{"formula": "otherwise clean Si0.5Ge0.5(001)-2×1, strained to the lattice of Si (−2.0%)", "case": "reaction SiCl2* → SiCl* + Cl* (decomposition of an adsorbed fragment; the group's Cl moves to a surface Si atom that is two bonds from its site) bridging the two atoms of one dimer (Si and Si), 2.36 nm² cell", "xc": "transition-state theory on RPBE//r2SCAN+rVV10", "remark": "r2SCAN+rVV10 missed its lab check on barriers; one random arrangement of the alloy", "log k (base 10, s⁻¹), 400 °C": 8.8, "log k (base 10, s⁻¹), 600 °C": 9.7, "log k (base 10, s⁻¹), 800 °C": 10.2, "log k (base 10, s⁻¹), 1000 °C": 10.6}
{"formula": "otherwise clean Si(001)-2×1", "case": "reaction H* + H* → H2(g) (recombinative desorption) at facing atoms of two dimer rows (Si-H and Si-H), 2.36 nm² cell", "xc": "transition-state theory on r2SCAN+rVV10", "remark": "this method missed its lab check on barriers; a bare dimer is flat rather than buckled in some state; a spin crossing wasn't calculated; a state with two lone dangling bonds may have a lower, spin-polarized form; its electronic state is in doubt", "log k (base 10, s⁻¹), 400 °C": -4.8, "log k (base 10, s⁻¹), 600 °C": -0.6, "log k (base 10, s⁻¹), 800 °C": 2.0, "log k (base 10, s⁻¹), 1000 °C": 3.8}
{"formula": "α-cristobalite SiO2(101) with 4.9 NH2 per nm²", "case": "etch step (*O)3Si(NH2) + HF(g) + NH3(g) → (*O)2SiF(NH2) + *OH + NH3(g) (HF breaking the Si-O back bond, with NH3 as the proton's relay), computational cell spanning 1.63 nm² in the surface plane", "xc": "transition-state theory on r2SCAN+rVV10", "remark": "this method missed its lab check on barriers; the products lie above the transition state; the surface is metastable, as it has a lower form", "base-10 logarithm of the first-order rate constant in s⁻¹ for reaction of the adsorbed reactant at 25 °C": -4.5, "base-10 logarithm of the first-order rate constant in s⁻¹ for reaction of the adsorbed reactant at 250 °C": 2.4, "base-10 logarithm of the first-order rate constant in s⁻¹ for reaction of the adsorbed reactant at 600 °C": 6.0}